DFT results

Compound  System  Theory  Remark  I<sub>IR</sub> per cell (E ⊥ surface) [km/mol]
alpha-cristobalite SiO<sub>2</sub> (101) surface carrying 4.9 × 10¹⁴ single silanols/cm²  band of the Si-O stretch of OH bonded to Si (mixed with the symmetric N-C stretch of CH3 bonded to N; the higher in wavenumber of 2 such; one mode per cell) at the reacting site before the step O-Mo(NMe2)3* → O-MoH(NMe2)2* + MeN=CH2 (earlier: Mo(NMe2)4 binds at O-H and loses NMe2 as HNMe2), 1.6 nm² cell  rev-vdW-DF2  not checked against measurements  77